Computed values

According to r2SCAN molecular dynamics, the recoil ejection of N from the surface of clean Cu(111) surface after addition of 4.6 N/nm² (kick along the outward normal to the N atom, which has 4 N-Cu bonds to the surface and lies 0.03 Å below the highest atom, 0.66 nm² cell at 0 K, one trajectory after a recoil of 5.551 eV) has a N restoring force (t = 6.31 fs) of 3.19 eV/Å, a N restoring force (t = 13.8 fs) of 3.60 eV/Å, a N restoring force (t = 24.16 fs) of 1.54 eV/Å, a N restoring force (t = 35.41 fs) of 0.73 eV/Å, a N restoring force (t = 51.41 fs) of 0.33 eV/Å and a N restoring force (t = 71.06 fs) of 0.10 eV/Å.